Task: estimate the HSE06 hybrid DFT result for ordered GeSe0.75S0.25 (Pm) (remark: doubtful: it includes the strain energy of another functional's geometry).
Answer: enthalpy of mixing ΔH_mix from the Pnma end members GeSe and GeS 4.329 meV per atom

Q: What does PET-OMAD-S (machine-learned potential) give for ordered GeSe0.5S0.5 (Pmc21) (remark: doubtful: it includes the strain energy of another functional's geometry)?
A: The enthalpy of mixing ΔH_mix from the Pnma end members GeSe and GeS is 5.242 meV per atom.